formula, symmetry, system, theory, remark, ¹⁷O NQCC [MHz], net unpaired spin inside the atomic Voronoi polyhedron [electrons]
α-quartz SiO2, P3221, "C on O's site next to C on O's site, charge +1, spin 1/2, about C1 symmetry, nucleus: O with 2 Si at 1.57 to 1.64 Å, 2.98 Å from the atom with the most spin", r²SCAN on HSE06 geometries, this charge is never the stable one, -4.95, 0.035
monoclinic HfO2, P21/c, "interstitial N next to interstitial N, charge -1, spin 1/2, about Ci symmetry, nucleus: O with 3 Hf at 2.03 to 2.22 Å and 1 N at 2.18 Å, 2.18 Å from the atom with the most spin, mean of 2 alike", r²SCAN on HSE06 geometries, -, 1.66, -0.003
InGaZnO4, "P2/m, #10", "V_Zn–H_i complex, Ga and Zn ordered in rows, charge 0, spin 1/2, about C1 symmetry, nucleus: O with 2 Ga at 1.86 to 2.11 Å and 2 Zn at 2.03 Å, 2.69 Å from the atom with the most spin", r²SCAN on HSE06 geometries, this charge is never the stable one, -2.60, 0.040
α-Al2O3, "R-3c, #167", "Ge_Al–V_O complex, charge 0, spin 1/2, about C1 symmetry, nucleus: O with 3 Al at 1.81 to 1.92 Å, 2.31 Å from the atom with the most spin", r²SCAN on HSE06 geometries, -, 2.54, 0.041
wurtzite ZnO, "P6_3mc, #186", "N_O, charge +1, spin 1, about C1 symmetry, nucleus: O with 4 Zn at 1.95 to 1.99 Å, 3.17 Å from the atom with the most spin", r²SCAN on HSE06 geometries, this charge is never the stable one, -0.80, 0.043